First-principles data

free-standing (100) slab of tetragonal (P42/nmc) HfO2 with 8 cation layers, indexed with a = 3.6 Å, b = 3.6 Å, c = 5.2 Å, clean slab biaxially strained by -1.5%
functional: r2SCAN+rVV10
remark: not checked against measurements
in-plane stress σ along the 5.08 Å cell vector (bulk reference at the same strain, + tensile, − compressive): -5.96 GPa
in-plane stress perpendicular to the 5.08 Å cell edge in the bulk crystal at the same strain (tensile positive): -4.64 GPa
absolute in-plane shear stress of the equally strained bulk along the 5.08 Å lattice vector: 0.05 GPa